1. alpha-Si3N4 (space group P31c), Si-site Ti, substitutional on Wyckoff letter c (multiplicity 6), nitrogen coordination number 4, mean neighbour distance 1.74 Å: DD-RSH-CAM (remark: this charge state isn't settled) distance from the Ti atom to its nearest neighbour, N (charge -2) 2.00 Å, displacement of the Ti atom from the lattice site (charge -2) 0.26 Å
2. the aqueous conversion of [Cu(C3H6NO3)(H2O)2] (T-shaped, singlet, ligand bound by 1 amine N, protonated at alcohol O) to [Cu(C3H6NO3)(H2O)2] (trigonal planar, singlet, ligand bound by 1 amine N, protonated at alcohol O), ligand, in any protonation state: L-serinate: ωB97M-V/SMD//B3LYP-D4 with 12 explicit outer waters and a learned potential's vibrations (remark: not checked against measurements; unsure by about 10 kJ/mol) standard Gibbs energy change at 25 °C 16.0 kJ/mol
3. Al2O3 on In0.5Ga0.5As(110), As atom (bonded to 2 Ga at 2.45 to 2.49 Å and 2 In at 2.63 to 2.64 Å; 2.9 Å into the In0.5Ga0.5As from the interface) in a stack: r²SCAN ΔSCF on HSE06 geometries (remark: atoms' shifts narrowly missed their lab check; one small model of the interface; the alloy is an ordered stand-in) core-level As 3d binding-energy shift (relative to the mean line inside the In0.5Ga0.5As) 0.11 eV
4. gas-phase silylation Co(tmeda)Cl2 + SiH4 → Co(tmeda)(SiH3)Cl + HCl, tmeda: tetramethylethylenediamine: r²SCAN-D4//ωB97X-D3(BJ) (remark: not checked against measurements) reaction enthalpy at 298 K 140.6 kJ/mol
5. Ta in place of Hf at the 180° domain wall on (010) in polar orthorhombic (Pca21) HfO2, with the tetragonal pattern reversed and the polar layers in register, which is locally Pbca, charge +1, defect at (0, 0, 0) of the non-polar parent's cell, one defect per 53 Å² of wall, wall moving with oxygen crossing the cation plane: r²SCAN+rVV10 (remark: not checked against measurements) barrier for the same area of wall without the defect 0.826 eV
6. O-terminated TiN(111) (1 ML of O on the sites of the next N layer, with H on one third of the O atoms), C atom (bonded to 3 H and O; one of 4 alike) of intact adsorbed Hf(OMe)4, surface concentration Γ = 1.08 nm⁻²: r²SCAN ΔSCF on r²SCAN+rVV10 geometries (remark: not checked against measurements; an idealized termination) initial-state part of the C 1s shift (relative to C bonded to 3 H and O in gaseous Hf(OMe)4, after adding the adsorbate-free surface's work function) 0.35 eV
7. gaseous AlMe2(NHMe)⁻, doublet, anion of: dimethyl(methylamido)aluminium: ωB97X-D3(BJ) (remark: the ion is at best metastable) Hirshfeld charge on the Al atom 0.05 e, Hirshfeld charge on each methyl ligand -0.34 e, Hirshfeld charge on the methylamido ligand -0.36 e, Hirshfeld spin population on the Al atom 0.73, Hirshfeld spin population on each methyl ligand 0.09, Hirshfeld spin population on the methylamido ligand 0.09
8. antipolar Pbca phase of Hf0.5Zr0.5O2 with 6.25% of the cations replaced by La, another 3.12% by Ti and 1.56% of the O atoms removed for charge compensation, fully relaxed Zr15Hf14La2TiO63 supercell, one special quasi-random structure: HSE06 on r²SCAN+rVV10 geometries (remark: not checked against measurements) highest filled level relative to the polar Pca21 phase's (aligned at the anions) -0.02 eV, lowest empty level relative to the polar Pca21 phase's (aligned at the anions) 0.06 eV